DFT results

Q: What does PBEsol give for monoclinic ordered In$_{0.5}$Ga$_{0.5}$P$_{0.5}$As$_{0.5}$ (space group Cm, No. 8)?
A: The a-axis length is 13.51 Å, the unit cell dimension b is 4.064 Å, the unit cell dimension c is 11.55 Å, the ρ$_{calc}$ is 5.044 g cm⁻³, the mean distance to the closest neighbouring atom is 2.436 Å and the interaxial angle β in the conventional cell is 115.3 deg.

Task: estimate the PBEsol result for HfZrO4 (space group I41/a) (+1.5% biaxial strain in the (001) plane).
Answer: a-axis length 5.124 Å, unit cell dimension c 10.25 Å, ρ$_{calc}$ 8.238 g cm⁻³, mean distance to the closest neighbouring atom 2.073 Å, d$_{min}$(Hf–first shell) 2.069 Å and maximum first-shell bond length around hafnium 2.069 Å

Q: What does PBEsol give for trigonal ordered Mg$_{0.25}$Cd$_{0.25}$Zn$_{0.5}$S (space group P3m1, No. 156) (+1% isotropic strain within the (0001) plane)?
A: The a-axis length is 3.950 Å, the unit cell dimension c is 12.82 Å, the ρ$_{calc}$ is 3.794 g cm⁻³, the mean distance to the closest neighbouring atom is 2.380 Å, the d$_{min}$(S–first shell) is 2.322 Å and the maximum first-shell bond length around sulfur is 2.519 Å.

Q: What does PBEsol give for Mg2LaNi9 (space group R-3m) (-0.5% biaxial strain in the (0001) plane)?
A: The a-axis length is 4.810 Å, the unit cell dimension c is 23.52 Å, the ρ$_{calc}$ is 7.566 g cm⁻³, the mean distance to the closest neighbouring atom is 2.482 Å, the d$_{min}$(Ni–first shell) is 2.367 Å and the maximum first-shell bond length around nickel is 2.447 Å.
In the lab, unstrained Mg2LaNi9 (PuNi3 type, R-3m) shows a = 4.938, c = 23.836 Å. In the lab, unstrained Mg2LaNi9 (R-3m) shows a density of 7.11 g/cm³.

Q: What does PBEsol give for monoclinic GeSi$_{2}$ (space group C2/m, No. 12) (+3.6% [100] uniaxial strain)?
A: The a-axis length is 13.39 Å, the unit cell dimension b is 3.893 Å, the unit cell dimension c is 5.497 Å, the ρ$_{calc}$ is 3.320 g cm⁻³, the mean distance to the closest neighbouring atom is 2.381 Å and the d$_{min}$(Si–first shell) is 2.365 Å.

Task: estimate the PBEsol result for Hf2VN3 (space group P2/m).
Answer: a-axis length 5.402 Å, unit cell dimension b 3.108 Å, unit cell dimension c 7.576 Å, ρ$_{calc}$ 11.75 g cm⁻³, mean distance to the closest neighbouring atom 2.145 Å and interaxial angle β in the conventional cell 90.00 deg

Task: estimate the PBE result for Pt8Ge3Si5 (space group Pm) (-1% biaxial strain in the (001) plane).
Answer: a-axis length 5.656 Å, unit cell dimension b 3.626 Å, unit cell dimension c 12.29 Å, ρ$_{calc}$ 12.64 g cm⁻³, mean distance to the closest neighbouring atom 2.447 Å and d$_{min}$(Si–first shell) 2.405 Å

Q: What does PBE+D3(BJ) give for trigonal Hf$_{2}$Se$_{6}$Zr (space group P-31m, No. 162) (pressure: 6 GPa)?
A: The a-axis length is 6.243 Å, the unit cell dimension c is 5.734 Å, the ρ$_{calc}$ is 7.910 g cm⁻³, the mean distance to the closest neighbouring atom is 2.630 Å, the d$_{min}$(Zr–first shell) is 2.645 Å and the maximum first-shell bond length around zirconium is 2.645 Å.

Q: What does PBE give for ScAlN2 (space group P4/mmm) (-2% biaxial strain in the (001) plane)?
A: The a-axis length is 3.001 Å, the unit cell dimension c is 4.416 Å, the ρ$_{calc}$ is 4.172 g cm⁻³, the mean distance to the closest neighbouring atom is 2.122 Å, the d$_{min}$(Sc–first shell) is 2.122 Å and the maximum first-shell bond length around scandium is 2.208 Å.

Q: What does PBE give for orthorhombic TaW$_{2}$ (space group Fmmm, No. 69) (+1.5% isotropic strain within the (001) plane)?
A: The a-axis length is 3.264 Å, the unit cell dimension b is 4.642 Å, the unit cell dimension c is 13.43 Å, the ρ$_{calc}$ is 17.90 g cm⁻³, the mean distance to the closest neighbouring atom is 2.743 Å and the d$_{min}$(Ta–first shell) is 2.798 Å.

Q: What does PBEsol give for monoclinic Ni$_{3}$PdSi$_{4}$ (space group Pm, No. 6)?
A: The a-axis length is 5.244 Å, the unit cell dimension b is 3.355 Å, the unit cell dimension c is 5.692 Å, the ρ$_{calc}$ is 6.547 g cm⁻³, the mean distance to the closest neighbouring atom is 2.297 Å and the interaxial angle β in the conventional cell is 90.27 deg.

Task: estimate the PBEsol result for SnGeO4 (space group Cmmm) (-3% uniaxial strain along [001]).
Answer: a-axis length 6.541 Å, unit cell dimension b 6.614 Å, unit cell dimension c 2.962 Å, ρ$_{calc}$ 6.618 g cm⁻³, mean distance to the closest neighbouring atom 1.929 Å and d$_{min}$(Sn–first shell) 2.011 Å

Task: estimate the PBE result for orthorhombic CuInO (space group Aem2, No. 39) (-2% [100] uniaxial strain).
Answer: a-axis length 10.36 Å, unit cell dimension b 6.583 Å, unit cell dimension c 6.263 Å, ρ$_{calc}$ 6.044 g cm⁻³, mean distance to the closest neighbouring atom 2.016 Å and d$_{min}$(In–first shell) 2.154 Å

Q: What does PBEsol give for BaSrPdO3 (space group Imm2)?
A: The a-axis length is 3.702 Å, the unit cell dimension b is 4.015 Å, the unit cell dimension c is 12.98 Å, the ρ$_{calc}$ is 6.527 g cm⁻³, the mean distance to the closest neighbouring atom is 2.204 Å and the d$_{min}$(Ba–first shell) is 2.587 Å.

Task: estimate the PBE result for GaAlN2 (space group P3m1) (-1.2% biaxial strain in the (0001) plane).
Answer: a-axis length 3.134 Å, unit cell dimension c 15.51 Å, ρ$_{calc}$ 4.710 g cm⁻³, mean distance to the closest neighbouring atom 1.915 Å, d$_{min}$(Ga–first shell) 1.934 Å and maximum first-shell bond length around gallium 1.982 Å

Q: What does PBEsol give for tetragonal KO$_{3}$Ti (space group P4mm, No. 99)?
A: The a-axis length is 3.631 Å, the unit cell dimension c is 5.561 Å, the ρ$_{calc}$ is 3.057 g cm⁻³ and the mean distance to the closest neighbouring atom is 2.012 Å.

Task: estimate the PBEsol result for orthorhombic ordered Rb$_{0.5}$Li$_{0.5}$TaO$_{3}$ (space group Pmm2, No. 25) (-1% [100] uniaxial strain).
Answer: a-axis length 3.951 Å, unit cell dimension b 7.967 Å, unit cell dimension c 4.034 Å, ρ$_{calc}$ 7.197 g cm⁻³, mean distance to the closest neighbouring atom 2.026 Å and d$_{min}$(Li–first shell) 2.013 Å

Q: What does LDA give for rhombohedral AsBrNaY (space group R3m, No. 160) (-2% isotropic strain within the (0001) plane)?
A: The a-axis length is 4.041 Å, the unit cell dimension c is 20.96 Å, the ρ$_{calc}$ is 4.483 g cm⁻³, the mean distance to the closest neighbouring atom is 2.820 Å, the d$_{min}$(Y–first shell) is 2.701 Å and the maximum first-shell bond length around yttrium is 3.030 Å.

Task: estimate the PBEsol result for orthorhombic BFeNi (space group Fmmm, No. 69).
Answer: a-axis length 4.148 Å, unit cell dimension b 6.969 Å, unit cell dimension c 7.123 Å, ρ$_{calc}$ 8.088 g cm⁻³, mean distance to the closest neighbouring atom 2.108 Å and d$_{min}$(Ni–first shell) 2.111 Å

Task: estimate the PBE result for orthorhombic ordered Ta$_{0.25}$Nb$_{0.75}$N (space group Pmm2, No. 25) (-3% isotropic strain within the (001) plane).
Answer: a-axis length 2.890 Å, unit cell dimension b 5.413 Å, unit cell dimension c 5.264 Å, ρ$_{calc}$ 10.40 g cm⁻³, mean distance to the closest neighbouring atom 2.172 Å and d$_{min}$(Nb–first shell) 2.170 Å

Task: estimate the LDA result for orthorhombic ordered Ga$_{0.2}$Al$_{0.8}$As (space group Imm2, No. 44) (+0.5% [001] uniaxial strain).
Answer: a-axis length 3.985 Å, unit cell dimension b 19.91 Å, unit cell dimension c 5.662 Å, ρ$_{calc}$ 4.084 g cm⁻³, mean distance to the closest neighbouring atom 2.441 Å and d$_{min}$(Al–first shell) 2.444 Å

Task: estimate the PBE result for orthorhombic ordered Hf$_{0.75}$Ti$_{0.25}$O$_{2}$ (space group Amm2, No. 38).
Answer: a-axis length 3.551 Å, unit cell dimension b 7.083 Å, unit cell dimension c 10.49 Å, ρ$_{calc}$ 8.956 g cm⁻³ and mean distance to the closest neighbouring atom 2.002 Å

Task: estimate the PBE result for trigonal BrCl$_{2}$Cs$_{3}$ (space group P-3m1, No. 164).
Answer: a-axis length 6.026 Å, unit cell dimension c 7.446 Å, ρ$_{calc}$ 3.897 g cm⁻³ and mean distance to the closest neighbouring atom 3.655 Å

Task: estimate the PBEsol result for trigonal ordered Mg$_{0.25}$Cd$_{0.375}$Zn$_{0.375}$O (space group P3m1, No. 156).
Answer: a-axis length 3.354 Å, unit cell dimension c 22.04 Å, ρ$_{calc}$ 5.489 g cm⁻³, mean distance to the closest neighbouring atom 2.004 Å, d$_{min}$(Zn–first shell) 1.948 Å and maximum first-shell bond length around zinc 2.021 Å

Q: What does PBEsol give for NiAs-type NiTe (space group P63/mmc) (-0.5% biaxial strain in the (0001) plane)?
A: The a-axis length is 3.952 Å, the unit cell dimension c is 5.205 Å, the ρ$_{calc}$ is 8.787 g cm⁻³, the mean distance to the closest neighbouring atom is 2.615 Å, the d$_{min}$(Te–first shell) is 2.627 Å and the maximum first-shell bond length around tellurium is 2.627 Å.
When unstrained NiTe (NiAs type, P63/mmc) is measured, a = 3.964 Å (X-ray powder diffraction) and the density is 8.37 g/cm³ (powder, X-ray density).

Task: estimate the r2SCAN result for a freestanding sheet of ordered InSe$_{0.5}$S$_{0.5}$.
Answer: a-axis length 3.957 Å, mean distance to the closest neighbouring atom 2.590 Å, thickness excluding van der Waals radii 5.232 Å, d$_{min}$(S–first shell) 2.547 Å and maximum first-shell bond length around sulfur 2.547 Å

Q: What does PBE give for monoclinic O$_{4}$TiV (space group P2$_{1}$/c, No. 14)?
A: The a-axis length is 5.455 Å, the unit cell dimension b is 4.613 Å, the unit cell dimension c is 5.452 Å, the ρ$_{calc}$ is 4.365 g cm⁻³, the mean distance to the closest neighbouring atom is 1.923 Å and the interaxial angle β in the conventional cell is 115.5 deg.

Task: estimate the PBE result for rhombohedral C$_{4}$Mo$_{2}$TaV (space group R3m, No. 160).
Answer: a-axis length 3.089 Å, unit cell dimension c 29.95 Å, ρ$_{calc}$ 9.495 g cm⁻³, mean distance to the closest neighbouring atom 2.154 Å, d$_{min}$(C–first shell) 2.085 Å and maximum first-shell bond length around carbon 2.227 Å

Task: estimate the PBEsol result for tetragonal As$_{2}$CoEuMn (space group I-4m2, No. 119) (-1.2% [110] uniaxial strain).
Answer: a-axis length 3.906 Å, unit cell dimension c 10.63 Å, ρ$_{calc}$ 8.510 g cm⁻³, mean distance to the closest neighbouring atom 2.455 Å, d$_{min}$(Eu–first shell) 3.110 Å and maximum first-shell bond length around europium 3.299 Å

Q: What does PBEsol give for tetragonal Ba$_{3}$O$_{9}$Ti$_{2}$Zr (space group P4mm, No. 99)?
A: The a-axis length is 4.052 Å, the unit cell dimension c is 12.14 Å, the ρ$_{calc}$ is 6.188 g cm⁻³, the mean distance to the closest neighbouring atom is 2.143 Å, the d$_{min}$(O–first shell) is 1.862 Å and the maximum first-shell bond length around oxygen is 2.069 Å.

Q: What does PBEsol give for tetragonal ordered Hf$_{0.5}$Ti$_{0.5}$CuGe (space group I4mm, No. 107)?
A: The a-axis length is 3.683 Å, the unit cell dimension c is 13.23 Å, the ρ$_{calc}$ is 9.232 g cm⁻³ and the mean distance to the closest neighbouring atom is 2.555 Å.

Q: What does PBE give for tetragonal ordered Mn$_{3}$In$_{0.5}$Ga$_{0.5}$C (space group P4/mmm, No. 123)?
A: The a-axis length is 3.861 Å, the unit cell dimension c is 7.860 Å, the ρ$_{calc}$ is 7.627 g cm⁻³, the mean distance to the closest neighbouring atom is 2.092 Å, the d$_{min}$(Mn–first shell) is 1.935 Å and the maximum first-shell bond length around manganese is 1.987 Å.